First-principles data

- Al2Mo in I4_1/amd, tetragonal, (001) biaxial strain, ε∥ = +2%, ε⊥ = 0: PBE average nearest-neighbor distance ⟨dNN⟩ 2.665 angstrom, distance from molybdenum to the closest atom in its first coordination shell 2.663 angstrom, longest Mo–neighbour distance in the first coordination sphere 3.135 angstrom